According to r²SCAN, a (0001)-oriented AlZrTe2 surface (P-3m1) has a surface energy of 0.12 J/m2.
According to r²SCAN, Zr3Mo2N6 (P-6m2) has an energy of formation of -1.09 eV/atom.